Calculations on the reaction Al* + 3 F* + 3 CH3COOH(g) → Al vacancy + Al(CH3COO)3(g) + 3 HF(g) at a top Al atom (originally bonded to 3 O and 3 F) on fluorine-passivated α-Al2O3(0001) with 15.3 fluorine atoms per nm² (lateral cell area of 1.37 nm²) with ωB97M-V//r2SCAN+rVV10 (remark: r2SCAN+rVV10 missed its lab check on which materials etch) yield an overall reaction energy per atom removed of 4.24 eV. Calculations on orthorhombic antipolar ZrO2 (space group No. 61, Pbca) containing yttrium on 9.38% and vanadium on 9.38% of its cation sites (fully relaxed, single Zr26Y3V3O64 SQS) with r2SCAN+rVV10 yield a volume per cation site of 33.49 Å³. With harmonic transition-state theory on RPBE//rev-vdW-DF2, we obtain for the splitting of CHCHCC* into C2H2* and C2* on the Ni2Al3(10-11) surface with aluminum as the outermost layer a log10 of the forward rate constant in s⁻¹ (200 °C) of 0.1, a log10 of the forward rate constant in s⁻¹ (300 °C) of 2.5, a log10 of the forward rate constant in s⁻¹ (400 °C) of 4.1 and a log10 of the backward rate constant in s⁻¹ (300 °C, per site at unit coverages) of 5.6. Calculations on the reaction Ru(C6H6)(chd)* → Ru(C6H6)* + chd* on Ru(10-15) precovered with 1.2 chd per nm² (1.69 nm² cell, chd: 1,3-cyclohexadiene) with r2SCAN+rVV10//rev-vdW-DF2 (remark: the same calculation in rev-vdW-DF2 missed its lab check on clean surfaces' barriers; DFT didn't follow the whole path; it binds differently on the clean surface) yield an energy of the transition state less that on the clean surface, both relative to the gas of 0.66 eV. Calculations on an In atom (bonded to 5 O at 2.06 to 2.18 Å) in a-In–Ga–Zn–O with cation ratio In:Ga:Zn = 1:3:6 (quenched structure 8, no defects) with r2SCAN with semicore states (remark: such values missed their lab check, which had only other elements; a learned potential made the glass) yield a quadrupole coupling C_Q of ¹¹⁵In of 340 MHz. With PBEsol, we obtain for the band of the bend of OH bonded to Hf and Zr (the highest in wavenumber of 3 such; one mode per cell) at the reacting site after the step Zr-O-H* + HfCl4 → Zr-O-HfCl3* + HCl (earlier: ZrCl4 binds at O-H and loses Cl as HCl, then H2O replaces the grafted group's Cl with OH, releasing HCl (three times)) on α-cristobalite SiO2(101) with 4.9 single silanols per nm² (1.6 nm² cell) (remark: such values missed their lab check in r2SCAN+rVV10; the product may have lower forms) a harmonic wavenumber of 747 cm-1. Calculations on a substitutional Se impurity at the O site (Se_O) in monoclinic ZrO2 (space group P2_1/c) (charge +3, spin 1/2, on the O site with 3 Zr at a mean 2.09 Å, about C1 symmetry, nucleus: Zr with 7 O at 2.03 to 2.30 Å and 1 Se at 3.54 Å, 3.54 Å from the atom with the most spin) with r2SCAN on HSE06 geometries (remark: this charge is never the stable one) yield a net spin on the atom (in its Voronoi cell) of 0.005 electrons. With r2SCAN on r2SCAN+rVV10 geometries, we obtain for an O atom (in Cl2MoO2; bonded to Mo) of reacted MoO2Cl2 (turned into BrCl2MoO2 (with Br from the slab, on Si)) on Si(100)-(2×1):Br with Br–Si–Si–Br dimers (surface coverage 0.85 nm⁻²) (remark: other products may be lower; less sure, as electrons probably drifted into a level that the hole pulls down) a Bader charge of O (with the core hole, counting its charge) of -0.49 e and an adsorbate's gain of Bader electrons with the core hole (which overstates the charge transfer) of 0.63. Calculations on cluster of 5 Pd atoms on Ir(111) (unreacted adsorbed state) with PBEsol (remark: the same calculation in r2SCAN+rVV10 missed its lab check) yield an energy of the heaped or upright form less the flat-lying form of 1.20 eV. With HSE06+D3(BJ)//r2SCAN+rVV10, we obtain for a supported Mg_2 cluster on a single layer of MoTe2 (unreacted adsorbed state) (remark: the same calculation in r2SCAN+rVV10 missed its lab check) an energy of the heaped or upright form less the flat-lying form of 0.35 eV. With HSE06, we obtain for interstitial H near the interface of SiO2 on Si0.5Ge0.5(001) strained to Si (0.6 Å into the amorphous SiO2 from interface 1, bonded to 2 Si at charge +1, bonded to 1 Si at charge -1) (remark: one site in one model) a net spin moment (charge state +1) of 0.00 μB, a length of the H atom's shortest bond, to Si (charge state +1) of 1.599 Å and an intrinsic atomic orbital (IAO) charge of the H atom (charge state +1) of -0.13 e. With HSE06, we obtain for an O vacancy with 2 F added, near the interface between amorphous HfO2 and the amorphous SiO2 beneath it (model 2) (at a depth of 1.0 Å in amorphous HfO2 from interface 1) (remark: one site in one model; not checked against measurements) a binding energy (positive if bound) relative to 2 free F atoms (charge 0 before and after) of 12.20 eV and a binding energy (positive if bound) relative to 2 free F atoms (Fermi level at the CBM of amorphous HfO2) of 12.20 eV. Calculations on a substitutional Li impurity at the Zn site paired with a substitutional Al impurity at the Zn site (Li_Zn–Al_Zn) in InGaZnO4 (space group P2/m) (Ga and Zn ordered in rows, charge +1, spin 1/2, about C1 symmetry, nucleus: O with 1 Ga at 1.92 Å, 1 Li at 2.01 Å and 1 Zn at 2.04 Å, with the most spin) with r2SCAN on HSE06 geometries yield a quadrupole coupling eQVzz/h of ¹⁷O of -11.3 MHz and a net spin on the atom (in its Voronoi cell) of 0.721 electrons. Calculations on an O atom (bonded to 3 In and 2 Zn; to 3 In and 1 Zn without the defect; 3.70 Å from the defect) at an O vacancy holding one H (charge -1; as H on metal; the missing O was bonded to 2 In and 1 Ga; nearest metals In at 2.0 Å, Ga at 2.2 Å, In at 2.3 Å, In at 3.4 Å and Ga at 3.6 Å) in a-In–Ga–Zn–O with cation ratio In:Ga:Zn = 3:1:1 with LAK on r2SCAN geometries (remark: such values missed their lab check; a learned potential made the glass; metals trap two of the electrons, and in HSE06 such forms are almost never as stable as charge +1) yield a quadrupole coupling C_Q of ¹⁷O of -2.24 MHz. With PBE0-D3(BJ)/SMD//B3LYP-D4, we obtain for NH2O⁻-induced Si–Si bond breaking in water at a SiH2-Si edge position of the H-passivated Si10 cage mimicking Si(100) (3 additional explicit water molecules, 1 M etchant, associative mechanism) (remark: this method missed its lab check) a Gibbs energy barrier at 25 °C (largest rise from the reactants or any minimum reached first) of 59.2 kJ/mol and a log10 of the Eyring rate per bond in s⁻¹ (25 °C, 1 mol/L of etchant) of 2.4. With r2SCAN ΔSCF, we obtain for a substitutional Si impurity at the Ga site paired with a substitutional N impurity at the P site (Si_Ga–N_P) in zinc blende GaP (space group F-43m) (charge -1, atom: Si with 1 N at 1.72 Å, 2 P at 2.41 Å and 1 Ga at 2.48 Å, part of the defect) (remark: such values missed their lab check; one k-point can split like atoms by about 0.3 eV; the frozen core may make Si's shifts 10 to 20% too large) a core-level Si 2p binding-energy shift (relative to Si on Ga's site at charge +1) of -1.21 eV, an initial-state part of the Si 2p shift (relative to Si on Ga's site at charge +1) of -1.22 eV and a final-state (screening) part of the Si 2p shift (relative to Si on Ga's site at charge +1) of 0.01 eV. With HSE06 ΔSCF, we obtain for an N atom (bonded to 4 Ga at 1.88 to 1.98 Å; 2.8 Å from the defect's centre; 1.4 Å into the GaN from the interface at the Ga face (0001) of GaN) at an O vacancy with added F (charge +1; 1.0 Å into the amorphous SiO2 from the interface at the Ga face (0001) of GaN) in a stack of SiO2/GaN stack with interfaces on the polar GaN faces (remark: atoms' shifts narrowly missed their lab check; one small model of the interface) a core-level N 1s binding-energy shift (relative to the mean line inside the GaN without the defect) of 0.77 eV. With PBEsol on HSE06 geometries, we obtain for a substitutional Sc impurity at the Hf site paired with a substitutional N impurity at the O site (Sc_Hf–N_O) in ordered Hf0.5Zr0.5O2 (space group Pc) (polar orthorhombic phase, Hf and Zr in alternate (001) planes, charge +1, spin 1/2, on the O site with 2 Hf and 1 Zr at a mean 2.11 Å, about C1 symmetry, nucleus: Sc with 6 O at 2.00 to 2.27 Å and 1 N at 2.08 Å, part of the defect, 2.08 Å from the atom with the most spin) (remark: not checked against measurements) a quadrupole coupling eQVzz/h of ⁴⁵Sc of 24.1 MHz. Calculations on the gas-phase insertion W(CH3)6 + SiF2 → W(SiF2CH3)(CH3)5 with PBE0-D3(BJ)//ωB97X-D3(BJ) (remark: the same calculation in ωB97M-V missed its lab check on transition metals' reaction enthalpies) yield a reaction enthalpy at 298 K of -226.3 kJ/mol. With PBEsol, we obtain for the band of the Hf-O stretch of OH bonded to two Hf (one mode per cell) at the reacting site after the step O-H* + MoOCl4 → O-MoOCl3* + HCl on hydroxylated monoclinic HfO2(-111) with terminal and bridging OH densities of 2.3 and 2.3 nm⁻² respectively (lateral cell size 1.3 nm²) (remark: such values missed their lab check in r2SCAN+rVV10; other bonds also changed, which the equation doesn't show; the product may have lower forms; less sure, as it couples to atoms that were held) a harmonic wavenumber of 533 cm-1. Calculations on a Zn atom (bonded to 4 O; 3.33 Å from the defect) at an O vacancy holding two H (charge 0; as two H on metals; the missing O was bonded to 4 In; nearest metals In at 2.2 Å, In at 2.3 Å, In at 2.4 Å, In at 2.8 Å and Zn at 3.0 Å) in amorphous In-Ga-Zn oxide (In:Ga:Zn = 2:1:3) with HSE06 on r2SCAN geometries (remark: such values missed their lab check; a learned potential made the glass) yield a quadrupole coupling C_Q of ⁶⁷Zn of 19.4 MHz. Calculations on a substitutional Te impurity at the As site (Te_As) in cubic AlAs (most stable configuration of each charge state) with r2SCAN (remark: not checked against measurements) yield an isotropic principal value of the elastic dipole (positive if it expands the crystal) (charge +1, Fermi level at the valence band top) of 5.5 eV. With HSE06, we obtain for Y on Si's site in zinc-blende SiGe (space group F-43m) (an ordered alloy, charge 0, spin 1/2, about Cs symmetry, nucleus: Y with 4 Ge at 2.73 to 2.82 Å and 1 Si at 3.33 Å, part of the defect, 2.82 Å from the atom with the most spin) (remark: sensitive to the k-mesh; rough, as it's sensitive to the k-mesh; the isotropic part lacks core polarization) a principal ⁸⁹Y hyperfine value (smallest in size) of 1.44 MHz, a principal ⁸⁹Y hyperfine value (middle in size) of 2.78 MHz and a principal ⁸⁹Y hyperfine value (largest in size) of -16.3 MHz. Calculations on the antipolar Pbca phase of ZrO2 with Y substituted on 12.5% of the cation sites and 3.12% of the O sites vacant for charge compensation (coherent with the (001) plane of the polar phase at -2% biaxial strain, in its own most stable orientation, one SQS supercell (Zr28Y4O62)) with PBEsol (remark: not checked against measurements) yield a shortest edge of the pseudocubic cell of 4.988 Å, a middle edge of the pseudocubic cell of 5.163 Å and a longest edge of the pseudocubic cell of 5.286 Å. Calculations on an In atom (bonded to 6 O; 2.78 Å from the defect) at interstitial H (charge +1; as a hydroxyl; nearest metals Ga at 2.4 Å, Ga at 2.6 Å, Ga at 2.7 Å, In at 2.8 Å and In at 2.9 Å) in In-Ga-O in the amorphous phase (In:Ga at. ratio 1:5) with HSE06 on r2SCAN geometries (remark: such values missed their lab check, which had only other elements; a learned potential made the glass; the sign means little, as η is near 1) yield a quadrupole coupling C_Q of ¹¹⁵In of 241 MHz. With DD-PBE0 on HSE06 geometries, we obtain for an interstitial H atom paired with a substitutional Zr impurity at the Al site (H_i–Zr_Al) in wurtzite AlN (charge +1, spin 1/2, about Cs symmetry, nucleus: Zr with 5 N at 2.04 to 2.90 Å and 1 H at 2.09 Å, part of the defect, 2.09 Å from the atom with the most spin) (remark: this charge is never the stable one; the isotropic part is numerically unsure by about 3 MHz; the isotropic part lacks core polarization) an isotropic ⁹¹Zr hyperfine coupling a of 16.1 MHz. Calculations on the 108 O atoms in amorphous In-Ga oxide (In:Ga = 1:1) (defect-free, quenched sample 7) with r2SCAN (remark: not checked against measurements; a learned potential made the glass) yield a mean initial-state O 1s binding-energy shift (of the 9 bonded to 3 Ga, relative to the mean of all) of 0.17 eV, a mean initial-state O 1s binding-energy shift (of the 33 bonded to 2 In and 1 Ga, relative to the mean of all) of -0.13 eV, a mean initial-state O 1s binding-energy shift (of the 10 bonded to 2 In and 2 Ga, relative to the mean of all) of 0.30 eV, a mean initial-state O 1s binding-energy shift (of the 8 bonded to 3 In, relative to the mean of all) of -0.49 eV, a mean initial-state O 1s binding-energy shift (of the 14 bonded to 3 In and 1 Ga, relative to the mean of all) of 0.14 eV and a mean initial-state O 1s binding-energy shift (of the 4 bonded to 4 In, relative to the mean of all) of -0.04 eV. Calculations on a free-standing (-111) film of 6 cation layers cut from monoclinic (P21/c) HfO2 (bare, doped with 2 Nd for Hf and 1 O vacancy per 44 Å² cell, dopants in the second cation layer) with r2SCAN+rVV10 (remark: this method missed its lab check; includes a move of the O vacancy to the surface) yield a segregation energy from the film's middle (negative if favorable) of -0.470 eV per Nd. With r2SCAN+rVV10, we obtain for polar orthorhombic (Pca21) ZrO2 with Er on 6.25% of the cation sites and compensating vacancies on 1.56% of the O sites ((001) film at 0% biaxial strain, one quasi-random Zr30Er2O63 cell, uniform polarization reversal with the polar and spacer layers swapping roles) a mean travel of the anions relative to the cations of 0.528 Å and an effective charge of an anion over its travel of -1.97 e. Calculations on a substitutional Ta impurity at the Si site (Ta_Si) in RhSi (space group Pnma) (chemical potentials bounded by the elemental phases or spontaneous vacancy formation, competing compounds not considered) with optB86b-vdW on r2SCAN geometries (remark: not checked against measurements) yield a solution energy (Rh-rich, Ta from bulk Ta) of 0.50 eV and a solution energy (Si-rich, Ta from bulk Ta) of 2.07 eV. With optB86b-vdW on r2SCAN geometries, we obtain for Mn migration by the vacancy mechanism in Pd2Si (space group P-62m) (on Pd's site, paired with a vacancy of Pd) (remark: the same calculation in r2SCAN missed its lab check) an activation energy of diffusion at a fixed vacancy concentration of 1.15 eV. With r2SCAN+rVV10, we obtain for the reaction Al-N + NH3 → Al-NH2 + H-N of one molecule with one Al-N bond in Al3O3N glass (at one 1.88 Å bond picked for a low transition state and for a low product, with the attacked Al bonded to 4 O and 1 N, and the leaving N to 4 Al at angles of 89°, 109° and 110° to the bond, with the molecule beside it, before it reacts) (remark: a learned potential made the glass; other bonds change too) a distance from the attacked Al to the leaving N of 1.89 Å, a distance from the attacked Al to the molecule's N of 2.85 Å, a distance from the molecule's N to the transferred H of 1.03 Å and a distance from the leaving N to the transferred H of 3.26 Å.